cubic TaV3Re4 [Im-3m] by DFT-r2SCAN → atomic volume 14.4 Å³ per atom
orthorhombic Ba(OH)2·H2O [Pmc21] by DFT-PBE → ρ_calc 3.54 g/cm3, energy relative to the most stable decomposition products -3 meV atom⁻¹, cohesive energy E_c 4.07 eV atom⁻¹; vs experiment: Ba(OH)2(H2O) (phase not stated): density 3.743 g/cm³ (powder, relative density)